DFT results

ordered Mo0.5W0.5Rh3 in No. 187 by rSCAN => electronic density of states near the Fermi level (within about 0.4 eV) 0.752 states/eV per atom
La2PdSn in No. 123 by PBEsol => electronic density of states near the Fermi level (within about 0.4 eV) 0.885 states/eV per atom, Hill-averaged shear modulus GH 19.18 GPa, polycrystalline Young's modulus (Hill) 51.94 GPa, frequency of the highest optical mode at Γ in the computed cell 176.5 cm^-1, Poisson's ratio (Voigt–Reuss–Hill average) 0.354, longitudinal wave speed cL in a polycrystal 3.246 km s⁻¹
Y2ScPt6Pd3 in No. 12, biaxially strained by +1.5% in the (010) plane, cell otherwise fixed by r2SCAN => electronic density of states near the Fermi level (within about 0.4 eV) 0.662 states/eV per atom, strain energy per atom 9.119 meV atom⁻¹, average in-plane normal stress (+ tensile, − compressive) 5.559 GPa
ZnTe in P63/mmc by TM => electronic density of states near the Fermi level (within about 0.4 eV) 0.314 states/eV per atom
Hf2SnPtSe8 in No. 10, [100] axis strained uniaxially by +2.4% by vdW-DF-cx => electronic density of states near the Fermi level (within about 0.4 eV) 0.263 states/eV per atom
LaCo2BSi in No. 107 by PBEsol => electronic density of states near the Fermi level (within about 0.4 eV) 0.552 states/eV per atom, frequency of the highest optical mode at Γ in the computed cell 586.4 cm^-1
HfZrTiN3 in No. 187 by vdW-DF3-opt1 => electronic density of states near the Fermi level (within about 0.4 eV) 0.294 states/eV per atom
ordered Ta0.25Nb0.75S2 in No. 12 by HISS => electronic density of states near the Fermi level (within about 0.4 eV) 0.419 states/eV per atom
AgCuBi in No. 216 by PBEsol+D3(BJ) => electronic density of states near the Fermi level (within about 0.4 eV) 0.367 states/eV per atom
Cr3IrN in No. 221 by PBEsol => electronic density of states near the Fermi level (within about 0.4 eV) 1.169 states/eV per atom
LaCuAl in Imm2 by LAK => electronic density of states near the Fermi level (within about 0.4 eV) 0.592 states/eV per atom
MnFe2In3 in No. 123 by TM => electronic density of states near the Fermi level (within about 0.4 eV) 0.805 states/eV per atom, DOS spin polarization near EF -52.57 %, maximum spin magnetic moment on a single atom 3.160 μB
NbW3S2Se6 in No. 156 by r2SCAN+D3(BJ)+SOC => electronic density of states near the Fermi level (within about 0.4 eV) 0.212 states/eV per atom
Ag8CuNi in Cmmm by HSE06 => electronic density of states near the Fermi level (within about 0.4 eV) 0.252 states/eV per atom, mixing energy relative to Ag4Cu and Ag4Ni in the I4/mmm structure -6.922 meV atom⁻¹
Sc6AlGaSi4 in C2/m by r2SCAN => electronic density of states near the Fermi level (within about 0.4 eV) 0.508 states/eV per atom, frequency of the highest optical mode at Γ in the computed cell 389.2 cm^-1, mixing energy relative to Sc3AlSi2 and Sc3GaSi2 in the Immm structure 0.115 meV atom⁻¹
NbRu2In in No. 166, using the CrRu2In cell parameters by LDA => electronic density of states near the Fermi level (within about 0.4 eV) 0.172 states/eV per atom
SnC3Si6 in No. 8 by r2SCAN => electronic density of states near the Fermi level (within about 0.4 eV) 0.083 states/eV per atom, frequency of the highest optical mode at Γ in the computed cell 830.7 cm^-1
MoTaCN in No. 157 by PBEsol => electronic density of states near the Fermi level (within about 0.4 eV) 0.201 states/eV per atom, Hill-averaged shear modulus GH 170.5 GPa, polycrystalline Young's modulus (Hill) 433.8 GPa, elastic stiffness coefficient c11 513.0 GPa, elastic stiffness coefficient c12 245.3 GPa, elastic stiffness coefficient c13 160.3 GPa
LaRu2SiGeN in I4mm by HSE06 => electronic density of states near the Fermi level (within about 0.4 eV) 0.219 states/eV per atom, frequency of the highest optical mode at Γ in the computed cell 912.4 cm^-1
InGeSb in No. 198 by LDA => electronic density of states near the Fermi level (within about 0.4 eV) 0.588 states/eV per atom
IrPt5 in No. 123 by PBEsol => electronic density of states near the Fermi level (within about 0.4 eV) 1.412 states/eV per atom, frequency of the highest optical mode at Γ in the computed cell 195.4 cm^-1
W2Ti2S7Se in P3m1 by HSE06+D3(BJ) => electronic density of states near the Fermi level (within about 0.4 eV) 0.156 states/eV per atom
HfZrPd3Ag in No. 44 by AM05 => electronic density of states near the Fermi level (within about 0.4 eV) 0.431 states/eV per atom, mixing energy relative to Hf2Pd3Ag and Zr2Pd3Ag in the P4mm structure 0.558 meV atom⁻¹
ordered GaSb0.75P0.25 in No. 215 by LDA (VWN) => electronic density of states near the Fermi level (within about 0.4 eV) 0.066 states/eV per atom